Q: What does r²SCAN give for AgRhS₂ [P2₁/m, no. 11]?
A: The DOS effective mass m_d* of the conduction band is 1.0 m₀, the effective density of states in the conduction band at 300 K is 2.5e+19 cm⁻³, the splitting between the lowest and second-lowest conduction bands is 0.53 eV, the effective mass of a hole (m*_h) is 1.4 m₀, the valence band DOS mass is 5.5 m₀ and the effective density of states in the valence band at 300 K is 3.2e+20 cm⁻³.

Q: What does r²SCAN give for Na₄BiInO₆ [C2, no. 5]?
A: The DOS effective mass m_d* of the conduction band is 0.40 m₀, the effective density of states in the conduction band at 300 K is 6.4e+18 cm⁻³, the splitting between the lowest and second-lowest conduction bands is 3.75 eV, the effective mass of a hole (m*_h) is 11 m₀, the valence band DOS mass is 24 m₀ and the effective density of states in the valence band at 300 K is 3e+21 cm⁻³.

Q: What does r²SCAN+rVV10 give for K₃TlS₃ [C2/m, no. 12]?
A: The DOS effective mass m_d* of the conduction band is 0.42 m₀, the effective density of states in the conduction band at 300 K is 6.8e+18 cm⁻³, the splitting between the lowest and second-lowest conduction bands is 0.68 eV, the effective mass of a hole (m*_h) is 4.4 m₀, the valence band DOS mass is 5.7 m₀ and the effective density of states in the valence band at 300 K is 3.4e+20 cm⁻³.

Q: What does r²SCAN give for K2Cu(SeO3)2 [C2/m]?
A: The DOS effective mass m_d* of the conduction band is 14 m₀, the effective density of states in the conduction band at 300 K is 1.4e+21 cm⁻³, the separation between the lowest conduction band and the next one of the same spin is 2.39 eV, the effective mass of a hole (m*_h) is 5.5 m₀, the valence band DOS mass is 7.2 m₀ and the effective density of states in the valence band at 300 K is 4.8e+20 cm⁻³.